When the vacancy–vacancy complex (VO–VO) in rutile SnO2 (q = +2) is calculated with r2SCAN (remark: the vacancy's electrons may be shared out unevenly), the Bader charge of Sn (mean over 2 atoms 1.6 Å from the defect's centre) is 1.91 e, the Bader charge of O (mean over 4 atoms 2.6 Å from the defect's centre) is -1.26 e, the Bader charge of Sn (mean over 2 atoms 3.6 Å from the defect's centre) is 2.46 e and the Bader charge of O (mean over 8 atoms 3.9 Å from the defect's centre) is -1.27 e.